DFT results

Task: estimate the DFT (LDA) result for Al₃NP₂ (P6₃mc, No. 186) (remark: doubtful: the gap is so narrow that the bands may be crossed or inverted).
Answer: calculated energy band gap 0.08 eV

Q: What does DFT-HSE06 give for Sr₂IrO₃ (Immm, No. 71) (at the lattice parameters of Ba₂IrO₃) (remark: without LO-TO splitting)?
A: The maximum zone-center phonon frequency (no LO-TO splitting) is 706 cm^-1.